DFT results

r²SCAN predicts that Pt₇Sb₂Y in I4/mmm has a shear modulus G of 59.5 GPa, a modulus of elasticity of 160 GPa, a Poisson ratio (ν) of 0.35, a ρ of 15.2 g cm⁻³, a B of 175 GPa and a universal elastic anisotropy (A_U) of 0.65.
r²SCAN predicts that Hf₂O₉Sr₃Ti in P3̄m1 has a shear modulus G of 102 GPa, a modulus of elasticity of 256 GPa, a Poisson ratio (ν) of 0.26, a ρ of 6.78 g cm⁻³, a B of 179 GPa and a universal elastic anisotropy (A_U) of 0.08.
r²SCAN predicts that GaPt₂Sb in P6̄m2 has a shear modulus G of 46.1 GPa, a modulus of elasticity of 126 GPa, a Poisson ratio (ν) of 0.36, a ρ of 12.8 g cm⁻³, a B of 150 GPa and a universal elastic anisotropy (A_U) of 1.5.
r²SCAN predicts that ZrNb2C3 in Immm has a shear modulus G of 201 GPa, a modulus of elasticity of 489 GPa, a Poisson ratio (ν) of 0.21, a ρ of 7.35 g cm⁻³, a B of 284 GPa and a universal elastic anisotropy (A_U) of 0.12.
r²SCAN predicts that GeTi₅ in Cmmm has a shear modulus G of 51.3 GPa, a modulus of elasticity of 134 GPa, a Poisson ratio (ν) of 0.31, a ρ of 5.21 g cm⁻³, a B of 114 GPa and a universal elastic anisotropy (A_U) of 2.6.
r²SCAN gives BaMg₂PtZn in I4mm a shear modulus G of 18.9 GPa, a modulus of elasticity of 50.0 GPa, a Poisson ratio (ν) of 0.32, a ρ of 6.11 g cm⁻³, a B of 45.8 GPa and a universal elastic anisotropy (A_U) of 0.12.
r²SCAN gives MgNdPt in P6̄2m a shear modulus G of 24.2 GPa, a modulus of elasticity of 66.2 GPa, a Poisson ratio (ν) of 0.37, a ρ of 8.91 g cm⁻³, a B of 82.7 GPa and a universal elastic anisotropy (A_U) of 0.26.
r²SCAN+U gives CrGaO₃ in C2/c a shear modulus G of 81.1 GPa, a modulus of elasticity of 213 GPa, a Poisson ratio (ν) of 0.32, a ρ of 5.35 g cm⁻³, a B of 192 GPa and a universal elastic anisotropy (A_U) of 0.32.
r²SCAN+rVV10 gives Bi₁₀Te₃ in R3̄m a shear modulus G of 18.6 GPa, a modulus of elasticity of 47.2 GPa, a Poisson ratio (ν) of 0.27, a ρ of 8.94 g cm⁻³, a B of 31.2 GPa and a universal elastic anisotropy (A_U) of 2.4.
r²SCAN gives InO₆SbSr₂ in P2₁/c a shear modulus G of 75.8 GPa, a modulus of elasticity of 195 GPa, a Poisson ratio (ν) of 0.29, a ρ of 6.30 g cm⁻³, a B of 153 GPa and a universal elastic anisotropy (A_U) of 0.05. In the lab, InO6SbSr2 (cubic, Fm-3m) shows a density of 6.34 g/cm³.
r²SCAN gives S₆SrY₅ in C2/m a shear modulus G of 49.5 GPa, a modulus of elasticity of 126 GPa, a Poisson ratio (ν) of 0.27, a ρ of 4.58 g cm⁻³, a B of 90.7 GPa and a universal elastic anisotropy (A_U) of 1.8.
r²SCAN gives CaAgSb in Pnma a shear modulus G of 28.1 GPa, a modulus of elasticity of 72.2 GPa, a Poisson ratio (ν) of 0.29, a ρ of 5.98 g cm⁻³, a B of 55.9 GPa and a universal elastic anisotropy (A_U) of 0.35.
r²SCAN predicts that Bi₆O₁₅P₂Zn in C2 has a shear modulus G of 25.8 GPa, a modulus of elasticity of 67.5 GPa, a Poisson ratio (ν) of 0.31, a ρ of 7.82 g cm⁻³, a B of 57.8 GPa and a universal elastic anisotropy (A_U) of 2.2.
r²SCAN predicts that ordered CaSn₀.₅Ge₀.₅ in P2₁/m has a shear modulus G of 31.2 GPa, a modulus of elasticity of 76.4 GPa, a Poisson ratio (ν) of 0.22, a ρ of 4.10 g cm⁻³, a B of 45.9 GPa and a universal elastic anisotropy (A_U) of 0.20.
r²SCAN predicts that In₃NiRh₂ in P3̄m1 has a shear modulus G of 41.6 GPa, a modulus of elasticity of 115 GPa, a Poisson ratio (ν) of 0.38, a ρ of 10.5 g cm⁻³, a B of 158 GPa and a universal elastic anisotropy (A_U) of 3.7.
r²SCAN gives Ag₂HfPd₅ in I4/mmm a shear modulus G of 58.2 GPa, a modulus of elasticity of 156 GPa, a Poisson ratio (ν) of 0.34, a ρ of 12.1 g cm⁻³, a B of 158 GPa and a universal elastic anisotropy (A_U) of 0.71.